Computed values

formula	space group	functional	result
ZrTi3C2	P-3m1, trigonal	r²SCAN	size of the Ti NMR quadrupolar coupling CQ 10.5 MHz; Ti NQR frequency ν_NQR (highest line) 2.19 MHz
Fr2Fe3F8	C2/m	r2SCAN+U	ΔEf -2.6 eV atom⁻¹